Compound & Case & Method & Remark & Result \\
\hline
SiHCl3 adsorbate on the CoSi(100) slab with mixed Co–Si termination and a pre-existing Co adlayer of 20.5 atoms/nm² & slab cell with a surface area of 1.17 nm² & rev-vdW-DF2 & this method missed its lab check on clean surfaces; it may split as it lands & adsorption energy E_ads (negative = bound) -0.68 eV \\
Si(OEt)4 adsorbed on hydroxylated rutile SnO2(110), with 4.7 terminal OH and 4.7 bridging OH per nm² & coverage 0.78 per nm², intact & HSE06-D3//r2SCAN+rVV10 & not checked against measurements; depends on the slab's thickness & adsorption energy (negative if bound) -0.98 eV \\
cyclo[C(CHCH3)CHCHCHCH] adsorbed on Rh(100) & - & optB88-vdW//rev-vdW-DF2 & the same calculation in rev-vdW-DF2 missed its lab check & adsorption energy E_ads (negative = bound) -3.89 eV; energy of formation from CH4(g) and H2(g) 4.32 eV \\
Si2H6 adsorbed on Mo(321) precovered with 10.8 F per nm² & 1.11 nm² cell & optB88-vdW//rev-vdW-DF2 & the same calculation in rev-vdW-DF2 missed its lab check on clean surfaces; an adsorbate has partly split; an adsorbed state may be short-lived; it may split as it lands & adsorption energy E_ads (negative = bound) -0.98 eV; change in E_ads with respect to the pristine surface (positive = less strongly bound) 1.55 eV \\
SiHMe3 adsorbed on hydroxylated bixbyite In2O3(111), with 3.4 bridging OH per nm² & molecularly adsorbed at 0.56 per nm² & rev-vdW-DF2//r2SCAN+rVV10 & not checked against measurements; at best metastable, as a reacted form is lower in r2SCAN+rVV10 & adsorption energy (negative if bound) -0.57 eV \\
CH3 adsorbed on the PF3-precovered Si-terminated CoSi2(111) surface (1.8 PF3/nm²) & slab cell with a surface area of 1.12 nm² & optB88-vdW//rev-vdW-DF2 & the same calculation in rev-vdW-DF2 missed its lab check on clean surfaces & adsorption energy E_ads (negative = bound) -2.31 eV; change in E_ads with respect to the pristine surface (positive = less strongly bound) 0.01 eV \\
aniline adsorbed on α-cristobalite SiO2(101) with 4.9 Si-H per nm² & molecularly adsorbed at 0.61 per nm² & HSE06-D3//r2SCAN+rVV10 & not checked against measurements & adsorption energy (negative if bound) -0.55 eV \\
WF6 on chlorinated α-Al2O3(0001) (5.1 nm⁻² terminal Cl, 5.1 nm⁻² bridging OH) & molecularly adsorbed at 0.73 per nm² & RPBE-D3//r2SCAN+rVV10 & not checked against measurements; at best metastable, as a reacted form is lower in r2SCAN+rVV10 & adsorption energy (negative if bound) -0.18 eV \\
N2H4 on freestanding 1L-WS2 & molecularly adsorbed at 0.72 per nm² & HSE06-D3//r2SCAN+rVV10 & not checked against measurements & adsorption energy (negative if bound) -0.32 eV \\
AlN(10-10) with one OH on each top Al and one H on each top N, with adsorbed MoO2Cl2 & molecularly adsorbed at 1.08 per nm² & r2SCAN+rVV10 & not checked against measurements; the surface is metastable, as it has a lower form & adsorption energy (negative if bound) -1.59 eV \\
TaBr5 adsorbed on a silicon-terminated TaSi2(10-12) slab precovered with 13.8 hydrogen atoms per nm² & slab cell with a surface area of 1.53 nm² & r2SCAN+rVV10//rev-vdW-DF2 & the same calculation in rev-vdW-DF2 missed its lab check on clean surfaces; it may split as it lands & adsorption energy E_ads (negative = bound) -1.16 eV \\
acetylacetone (enol) adsorbed on bare amorphous HfO2 & molecularly adsorbed at 0.84 per nm² & RPBE-D3//r2SCAN+rVV10 & not checked against measurements; one small patch, and a learned potential made the glass; at best metastable, as a reacted form is lower in r2SCAN+rVV10 & adsorption energy (negative if bound) -1.62 eV \\
BCl3 adsorbed on GaN(10-10), with one F on each top Ga and one H on each top N & coverage 1.01 per nm², intact & rev-vdW-DF2//r2SCAN+rVV10 & not checked against measurements; at best metastable, as a reacted form is lower in r2SCAN+rVV10 & adsorption energy (negative if bound) -0.41 eV \\
Ru(acac)3 adsorbed on hydroxylated anatase TiO2(001), with 4.7 terminal OH per nm² & molecularly adsorbed at 0.39 per nm² & RPBE-D3//r2SCAN+rVV10 & not checked against measurements; the gap nearly closes, so it's sensitive to the cell and method; the real surface's reconstruction is left out & adsorption energy (negative if bound) -1.37 eV \\
HBr on fluorinated MgO(111) (13.1 bridging F/nm²) & molecularly adsorbed at 1.09 per nm² & ωB97M-V//r2SCAN+rVV10 & not checked against measurements & adsorption energy (negative if bound) -0.13 eV \\
AlCl3 on Cl-precovered (8.8 nm⁻²) Al-terminated γ-TiAl(110) & slab cell with a surface area of 1.37 nm² & r2SCAN+rVV10//rev-vdW-DF2 & the same calculation in rev-vdW-DF2 missed its lab check on clean surfaces; the surface itself rearranges; the layer rearranges into a higher form than its reference, and a lower one may exist; an adsorbed state may be short-lived; the layer has a lower arrangement that the search missed; the search may have missed a lower arrangement of the layer; may include a further rebuilding of the surface; the layer is metastable; the slab's lower magnetic state isn't used & adsorption energy E_ads (negative = bound) -1.09 eV; change in E_ads with respect to the pristine surface (positive = less strongly bound) 1.03 eV \\